Computed values

- cubic Ni7Pd (331) (#225): r2SCAN surface energy γ 2.21 J m-2
- tetragonal Ti2NbZn (103) (#123): r2SCAN surface energy γ 1.97 J m-2
- C15 ThRu2 (110): r2SCAN surface energy γ 1.80 J m-2
- orthorhombic Sc2Ni3Ga5 (111) (#36), spin-paired calculation: r2SCAN surface energy γ 1.54 J m-2
- Na2MgBr4 (Cmmm), (010) surface: r2SCAN surface energy γ 0.18 J m-2
- orthorhombic LuNiGa (101) (#62), spin-paired calculation: r2SCAN surface energy γ 1.34 J m-2
- CoAlGe (Pnma), (010) surface: r2SCAN surface energy γ 1.49 J m-2
- monoclinic gallium oxide (110) (#9): r2SCAN (remark: may be polar) surface energy γ 1.07 J m-2